r2SCAN on r2SCAN+rVV10 geometries gives an F atom (bonded to C; one of 6 alike) of intact adsorbed hexafluorobutadiene on Ru(0001) with one hcp-bound O atom per four top-layer Ru atoms (2×2 periodicity) (θ = 0.99 nm⁻²) (remark: at best metastable, as a reacted form is lower; a bond of the surface opens) a ground-state partial charge on F from Bader analysis of -0.67 e, a F Bader charge (core-hole state, incl. hole charge) of 0.02 e, a number of electrons gained by the adsorbate on core-hole formation from Bader analysis, which overestimates the charge transfer of 0.63 and a range of initial-state F 1s core-level shifts among like atoms (max − min) of 0.59 eV.
r²SCAN gives F on O's site next to a vacancy of O in HfZrO4 (Pc) (polar orthorhombic phase, Hf and Zr in alternate (001) planes, charge -3, on the O site with 2 Hf at 2.04 to 2.13 Å and 1 Zr at 2.17 Å and the O site with 2 Zr at 2.04 to 2.16 Å and 1 Hf at 2.13 Å, atom: F with 1 Hf at 2.14 Å, 2 Zr at 2.23 to 2.27 Å and 6 O at 2.51 to 2.77 Å, part of the defect) a ground-state q_Bader(F) of -0.82 e.